Simulation summary

We ran PET-OMat-S (machine-learned potential) on TaVP2 (space group Imm2, #44) and found that its frequency of the lowest Γ-point optical mode (negative values denote imaginary frequencies) is 174.0 cm⁻¹. We ran LDA on rutile-type iridium(IV) oxide (remark: doubtful: it includes the strain energy of another functional's geometry) and found that its heat of formation is -1.18 eV atom⁻¹. Experiment gives it a formation enthalpy of -241.5 kJ/mol (298 K). We ran GGA-PBEsol on Zr3TaC4 (space group Pm-3m, #221) and found that its mean atomic volume is 12.2 A^3/atom. We ran GGA-PBE on a (10-10)-oriented surface of 4H-carborundum (H-passivated thin film, t = 10.7 Å) and found that its CBM depth below vacuum is 2.44 eV. When Cs2AgVO4 (space group Cmc21, #36) is calculated with GGA-PBEsol, the electron effective mass is 0.59 m₀. We ran GGA-PBE on Te5Se (space group P2, #3) and found that its smallest interatomic separation is 2.675 Å. We ran GGA-PBEsol on HfWCN (space group P3m1) and found that its density of electronic states g(E) within roughly 0.4 eV on either side of the Fermi level is 0.366 states/eV per atom. When a (100)-oriented surface of α-anhydrous cadmium sulfate (space group Pmn21, #31) (thickness t = 6.6 Å) is calculated with HSE, the theoretical direct band gap is 5.014 eV. When an isolated sheet of rhombohedral indium(II) selenide (3 layers thick) is calculated with r2SCAN+D4, the electron effective mass is 0.16 m₀. We ran GGA-PBEsol on a Lu-on-Ba substitution in Ba2ZrSnO6 (space group P4/mmm, #123) (1/6 substitution) and found that its lattice parameter along the a axis is 4.168 Å, its lattice parameter c is 8.360 Å, its average distance from the dopant site to its 12 nearest neighbors is 2.828 Å and its change in cell volume per atom is 1.306 %. We ran rev-vdW-DF2 on Ge2Sb4SeTe7 (space group Cm, #8) and found that its heat of formation is -0.12 eV atom⁻¹. We ran GGA-PBEsol on the (11-20) surface of WC-type NbN (space group P-6m2) (8.9 Å film) and found that its density of electronic states g(E) within roughly 0.2 eV on either side of the Fermi level is 0.566 states/eV per atom. When a (010)-oriented surface of Ti2HfCN2 (space group Imm2, #44) (thickness t = 6.5 Å) is calculated with PET-OMat-S (machine-learned potential), the γ_surf is 1.32 J/m2. When HfWIr2O8 (space group Pmmm, #47) is calculated with r2SCAN+rVV10, the density of electronic states g(E) within roughly 0.4 eV on either side of the Fermi level is 0.392 states/eV per atom. When Sc3Cu2AuSi3 (space group Amm2, #38) is calculated with LDA, the density of electronic states g(E) within roughly 0.4 eV on either side of the Fermi level is 0.264 states/eV per atom. We ran GGA-PBE on Li4WO4 (space group I4/m, #87) and found that its mean atomic volume is 10.5 A^3/atom. We ran HSE03 on a neutral Mo vacancy in MoSSe (space group P63mc) (24-atom cell) (remark: doubtful: the step to a band edge, which was taken from another method's bands, may not hold here) and found that its theoretical HOMO-LUMO energy gap ΔE_HL is 0.000 eV. We ran GGA-PBEsol on a neutral Al vacancy (site 5 of 5) in Al5PAs4 (space group R3m, #160) (relative to the pure elements, supercell of 30 atoms) (remark: doubtful: it includes the strain energy of another functional's geometry) and found that its formation energy E_f is 4.29 eV. When an isolated sheet of MnP2SnSe6 is calculated with r²SCAN, the CBM depth below vacuum is 3.96 eV. When Ga6P5N (space group P31m, #157) is calculated with r²SCAN, the heat of formation is -0.47 eV atom⁻¹. We ran GGA-PBEsol on a (110)-oriented surface of trisodium bismuthide (space group Fm-3m, #225) (thickness t = 8.1 Å) and found that its work function is 3.54 eV. We ran LDA on neutral F in an interstitial position in zinc-blende SiGe (32-atom host supercell) and found that its theoretical widest DOS gap near the Fermi level E_F is 0.335 eV and its theoretical HOMO-LUMO energy gap ΔE_HL is 0.000 eV. Experimentally, Si0.5Ge0.5 (alloy, amorphous) has an optical gap of 1.43 eV (film, hydrogenated a-Si,Ge:H, about 50 at.% Ge, magnetron sputtered, Tauc plot). We ran r2SCAN+D3(BJ) on Bi substituting for Mg (site 1 of 2) in Mg2GeSiN4 (space group P21) (1 in 8) and found that its total magnetization of the cell is 1 μB and its maximum spin magnetic moment on a single atom is 0.116 μB. We ran PET-OMat-S+D3(BJ) (machine-learned potential) on a Fe-on-W substitution (site 2 of 3) in W3MoS8 (space group Pmm2, #25) (1/6 substitution) and found that its energy of substitution is 2.29 eV. When neutral H in an interstitial position in hexagonal rhenium diboride (Re-rich environment, 24 atoms per supercell) is calculated with GGA-PBEsol, the formation energy E_f is 0.95 eV. We ran PBE+D3(BJ) on a (001)-oriented surface of LiSbS2 (space group C2/c, #15) (thickness t = 5.5 Å) and found that its CBM depth below vacuum is 3.92 eV. We ran GGA-PBE on the (100) surface of TiRuO4 (space group P-421m) (4.7 Å film) and found that its γ_surf is 1.10 J/m2. We ran r²SCAN on Al substituting for Zn in Mg2ZnO3 (space group P-6m2) (1 in 6) and found that its theoretical widest DOS gap near the Fermi level E_F is 2.514 eV and its theoretical HOMO-LUMO energy gap ΔE_HL is 0.000 eV. We ran GGA-PBEsol on a Cs-on-K substitution in KNaMg2F6 (space group P4/mmm, #123) (1/4 substitution) and found that its lattice parameter along the a axis is 3.977 Å, its lattice parameter c is 7.948 Å, its average distance from the dopant site to its 12 nearest neighbors is 2.913 Å and its change in cell volume per atom is 2.010 %. We ran LDA on a (110)-oriented surface of InSn (space group P4/mmm, #123) (thickness t = 4.7 Å) and found that its theoretical band gap is 0.00 eV. Experiment gives bulk InSn (phase not stated) a band gap of 0 eV (a metal, no gap). We ran HSEsol on a (11-20)-oriented surface of InAlAsSb (space group P3m1, #156) (thickness t = 8.6 Å) and found that its theoretical direct band gap is 1.788 eV. When ZrVS4 (space group P2/m) is calculated with PBE+D3(BJ), the density of electronic states g(E) within roughly 0.4 eV on either side of the Fermi level is 0.501 states/eV per atom, the spin polarization near the Fermi level is 66.56 % and the maximum spin magnetic moment on a single atom is 0.989 μB.